Relaxed structures from a DFT study of Ga on Ti's site next to Mg on Ti's site in TiO2 (P42/mnm)

They can include metastable forms, forms that only their symmetry keeps from distorting, and reference structures, such as a clean host or a free molecule. Many lattices were held, and may come from another functional. Learned potentials proposed many of the starting structures, and made any amorphous part.

A supercell with the defect (1 Ga, 1 Mg, 96 O and 46 Ti atoms, charge -3), relaxed in r2SCAN:
144
Lattice="0 9.1924 8.8595 9.1924 0 -8.8595 0 9.1924 -8.8595" pbc="T T T"
O 7.754 7.755 -14.765
Mg 9.191 9.192 -14.786
O 8.296 5.492 -13.285
O 5.493 8.297 -13.285
Ti 6.941 11.462 -13.289
O 8.263 10.123 -13.208
Ti 9.19 9.192 -11.878
O 7.786 7.787 -11.803
Ti 4.607 9.204 -11.812
O 5.977 10.6 -11.796
O 7.786 12.41 -11.795
Ti 6.884 6.886 -10.36
O 8.296 5.498 -10.337
O 5.498 8.297 -10.337
O 3.697 10.087 -10.336
O 8.287 10.097 -10.318
Ti 6.879 11.504 -10.328
O 5.497 12.888 -10.333
O 8.3 14.688 -10.336
O 7.789 3.214 -8.879
Ti 9.176 4.584 -8.86
O 6 6 -8.858
O 3.214 7.788 -8.878
O 7.791 7.792 -8.853
Ga 0.002 9.193 -8.859
Ti 4.582 9.178 -8.861
Ti 9.191 9.192 -8.909
O 5.99 10.59 -8.853
O 7.794 12.393 -8.852
Ti 4.596 4.594 -8.821
O 8.259 0.935 -7.451
O 0.934 8.258 -7.45
Ti 6.997 2.199 -7.385
O 5.488 3.704 -7.383
O 3.704 5.487 -7.384
O 8.292 5.495 -7.38
Ti 6.897 6.9 -7.391
Ti 2.195 6.992 -7.385
O 5.493 8.292 -7.38
O 3.7 10.084 -7.385
O 8.289 10.094 -7.379
Ti 2.261 11.456 -7.375
Ti 6.901 11.477 -7.381
O 5.496 12.887 -7.384
O 8.3 14.683 -7.386
Ti 6.93 16.121 -7.375
O 5.997 1.391 -5.894
O 3.192 3.191 -5.904
O 7.804 3.198 -5.895
Ti 4.595 4.596 -5.946
O 1.388 5.995 -5.894
O 6 6 -5.904
O 3.195 7.802 -5.894
O 7.793 7.793 -5.907
Ti 4.588 9.185 -5.906
Ti 9.189 9.192 -5.908
O 1.436 10.629 -5.906
O 5.989 10.59 -5.906
O 3.207 12.399 -5.905
O 7.793 12.394 -5.906
Ti 4.594 13.787 -5.909
O 5.985 15.176 -5.906
Ti 2.284 11.476 -4.466
Ti 6.905 16.097 -4.468
O 3.698 0.899 -4.431
Ti 2.306 2.306 -4.42
O 5.495 3.698 -4.425
O 3.698 5.494 -4.425
O 8.295 5.495 -4.431
Ti 2.257 6.93 -4.429
Ti 6.888 6.888 -4.421
O 5.494 8.293 -4.431
O 3.699 10.087 -4.426
O 8.292 10.092 -4.436
Ti 6.872 11.509 -4.425
O 0.895 12.892 -4.426
O 5.497 12.886 -4.431
O 3.696 14.69 -4.431
Ti 2.329 16.072 -4.425
O 0.928 8.262 -4.348
O 3.197 3.197 -2.955
Ti 0.002 4.598 -2.952
Ti 4.598 4.598 -3.009
O 5.997 5.996 -2.955
O 7.792 7.79 -2.961
Ti 4.586 9.18 -2.952
O 5.986 10.59 -2.964
O 7.792 12.397 -2.963
Ti 0 13.787 -2.953
O 1.401 15.179 -2.965
O 3.207 16.985 -2.962
O 1.406 5.974 -2.936
O 3.215 7.784 -2.936
O 1.405 10.597 -2.943
O 3.199 12.391 -2.946
Ti 4.598 13.786 -2.899
O 5.992 15.184 -2.947
O 0.894 3.697 -1.476
O 3.695 5.497 -1.474
Ti 2.305 6.875 -1.468
Ti 6.904 6.902 -1.454
O 0.904 8.286 -1.459
O 5.495 8.298 -1.477
O 3.694 10.087 -1.478
O 8.281 10.102 -1.509
Ti 6.926 11.447 -1.478
Ti 2.308 11.498 -1.499
O 0.896 12.885 -1.478
O 5.495 12.888 -1.48
O 3.697 14.686 -1.481
Ti 2.263 16.118 -1.477
O 0.912 17.472 -1.509
Ti 2.296 2.298 -1.45
O 1.412 1.412 -0.01
O 3.2 3.201 -0.007
Ti 4.599 4.601 -0.01
O 1.398 5.991 0.008
O 5.993 5.993 -0.009
O 3.201 7.794 0.006
O 7.782 7.781 -0.009
Ti 4.605 9.201 -0.001
O 1.4 10.591 0.006
O 5.977 10.594 -0.018
O 3.191 12.383 0.002
Ti 0.011 13.795 -0.001
O 1.403 15.169 -0.019
O 0.892 3.702 1.474
O 3.696 5.497 1.476
Ti 2.288 6.909 1.478
O 0.902 8.29 1.48
O 5.492 8.3 1.474
O 3.699 10.092 1.479
Ti 2.291 11.482 1.471
O 0.9 12.889 1.48
Ti 0.001 4.599 2.953
O 1.4 5.99 2.954
O 3.204 7.795 2.953
Ti 4.609 9.205 2.954
O 1.399 10.591 2.954
Ti 0.003 13.79 2.953
O 0.902 8.292 4.423
O 0.898 12.889 4.429
Ti 0.007 9.194 5.904
O 1.403 10.595 5.899
